## α-boron suboxide, -0.8% uniaxial strain parallel to [11̄00]
DFT-PBEsol results
remark: doubtful
hole mass (harmonic mean over directions): 0.547 m_e

## Al7 B1 N8 (No. 156)
DFT-PBE results
hole mass (harmonic mean over directions): 0.906 m_e

## Al1 As3 Ga1 In1 (No. 25), +0.75% uniaxial strain parallel to [001]
DFT-PBEsol results
hole mass (harmonic mean over directions): 0.088 m_e

## beta-silicon nitride (No. 176), biaxial ε∥ = +1%, (101̄0) plane
PW91 results
hole mass (harmonic mean over directions): 0.985 m_e

## O6 Pb1 Sn1 Zr2 (No. 123)
DFT-PBEsol results
remark: doubtful
hole mass (harmonic mean over directions): 0.424 m_e

## I6 Li1 Na1 O16 (No. 81), biaxial ε∥ = +0.8%, (100) plane
r2SCAN+D3(BJ)-ATM results
remark: doubtful
hole mass (harmonic mean over directions): 2.787 m_e

## K2 O6 Ta1 V1 (No. 123)
SCAN results
remark: doubtful: the gap is so narrow that the bands may be inverted
hole mass (harmonic mean over directions): 1.697 m_e

## ZnSiO3 (R32), +2% biaxial strain in the (0001) plane, other dimensions held
DFT-PBE results
remark: doubtful
hole mass (harmonic mean over directions): 2.371 m_e

## Al1 Cd1 In1 O4 (No. 160), biaxial ε∥ = +0.75%, (0001) plane
DFT (LDA) results
remark: doubtful
hole mass (harmonic mean over directions): 2.663 m_e

## O9 Pb3 Sn1 Ti2 (No. 25)
SCAN results
remark: doubtful
hole mass (harmonic mean over directions): 0.565 m_e

## 4H-silicon carbide, under biaxial strain of +2% in the (0001) plane, other dimensions fixed
DFT-PBE results
hole mass (harmonic mean over directions): 0.507 m_e
energy relative to the unstrained cell: 14.63 meV/atom
mean in-plane stress, positive in tension: 10.77 GPa
experiment: unstrained SiC (4H, P63mc): hole mass 1 m_e (300 K)

## Se1 Te1 V1, freestanding sheet, +2% uniaxial strain along the shortest lattice vector
r2SCAN+rVV10 results
remark: doubtful
hole mass (harmonic mean over directions): 0.872 m_e

## wurtzite magnesium telluride (No. 186), biaxial ε∥ = -0.5%, (0001) plane
DFT-r2SCAN results
hole mass (harmonic mean over directions): 0.508 m_e
energy relative to the unstrained cell: 0.375 meV/atom
mean in-plane stress, positive in tension: -0.340 GPa

## O6 Pb1 Sr1 Ti2 (No. 38), biaxial ε∥ = -3%, (001) plane
BLYP results
remark: doubtful
hole mass (harmonic mean over directions): 1.394 m_e

## Al1 Ga1 N2 (No. 156)
MS2 results
hole mass (harmonic mean over directions): 0.637 m_e

## Pb2STe (Pmm2)
DFT-PBE results
remark: doubtful
hole mass (harmonic mean over directions): 0.213 m_e

## Bi1 Hf2 K1 O6 (No. 38)
PBE+U results
hole mass (harmonic mean over directions): 1.753 m_e

## NaTlO (P63mc), +1% biaxial strain in the (0001) plane
DFT-PBEsol results
hole mass (harmonic mean over directions): 1.590 m_e
energy relative to the unstrained cell: 0.866 meV/atom
mean in-plane stress, positive in tension: 0.866 GPa

## SrAl2HfO6 (Imm2), on the lattice of BaAl2HfO6
PW91 results
hole mass (harmonic mean over directions): 1.171 m_e

## Br1 Cl1 Cs2 I4 Sn1 (No. 107), biaxial ε∥ = -1.5%, (001) plane
MS2 results
remark: doubtful
hole mass (harmonic mean over directions): 0.814 m_e

## Cs2SnGeBr6 (P4/m)
DFT-PBEsol results
remark: doubtful: the gap is so narrow that the bands may be inverted
hole mass (harmonic mean over directions): 0.037 m_e

## Cd6 S3 Se2 Te1 (No. 8)
PBEsol+D3(BJ) results
hole mass (harmonic mean over directions): 0.202 m_e

## Cl1 Cu3 S3 Te1 (No. 160), under biaxial strain of -2.4% in the (101̄0) plane, other dimensions fixed
DFT-PBE results
remark: doubtful
hole mass (harmonic mean over directions): 0.719 m_e

## Mn1 O2 Yb1 (No. 166)
DFT-PBE results
remark: not the ground state; doubtful
hole mass (harmonic mean over directions): 0.884 m_e